First-principles data

At the r2SCAN and r2SCAN+rVV10 level, orthorhombic RbPbI3 (rubidium lead iodide) in Pnma, orthorhombic shows a highest infrared-active longitudinal optical mode frequency of 124 cm-1.

At the r2SCAN + SOC level, holes in Cs2Pt in P63/mmc (remark: The undoped crystal's own electrons and holes change the coefficient by 10 μV/K or more up to 10¹⁸ per cm³ at 900 K, and the second set's often at heavier doping and lower temperature too. Those values hang on the gap, and on giving electrons and holes the same relaxation time. HSE06 gives these bands a gap of 2.17 eV; The holes are so heavy that they may hop rather than move in bands, which the calculation assumes) shows a (PF/τ)_max (300 K) of 13 ×10¹⁰ W/(m K² s), a (PF/τ)_max (600 K) of 14 ×10¹⁰ W/(m K² s) and a (PF/τ)_max (900 K) of 13 ×10¹⁰ W/(m K² s).

According to r2SCAN+U and HSE06, orthorhombic MnGeO4 in Cmmm, orthorhombic has an electronic part of the relative permittivity (ε_el) of 5.85, an ionic permittivity of 10.5, a refractive index n of 2.42, a double refraction of 0.366, a reflectance in the transparent region below the gap of 0.172 and an electronic polarizability volume of 8.23 Å³ per formula unit.

At the HSE06 + SOC level, holes in cubic MgTiRhAl in F-43m, cubic shows a thermoelectric power (TEP) at 600 K with doping of 1e+18 per cubic centimetre of 832 μV K⁻¹, a thermoelectric power (TEP) at 600 K with doping of 1e+19 per cubic centimetre of 635 μV K⁻¹, a thermoelectric power (TEP) at 600 K with doping of 1e+20 per cubic centimetre of 437 μV K⁻¹ and a thermoelectric power (TEP) at 600 K with doping of 1e+21 per cubic centimetre of 243 μV K⁻¹.